DFT results

At the HSE06 level, Mgᵢ diffusion in alpha-quartz GeO₂ (path: the lowest for long-range travel along one line, charge +2) (remark: a rival form or path lies close; not checked against measurements) shows a lowest eigenvalue of the saddle-point elastic dipole tensor relative to the orientation-averaged ground state (positive for lattice expansion) of -2.7 eV, a second-largest eigenvalue of the migration dipole tensor P_sad − ⟨P_gs⟩, ground state averaged over its orientations, positive sign for dilation of -0.7 eV and a maximum eigenvalue of the elastic dipole difference P_saddle − ⟨P_gs⟩, with ⟨ ⟩ the average over orientations (positive = expansive) of 4.9 eV.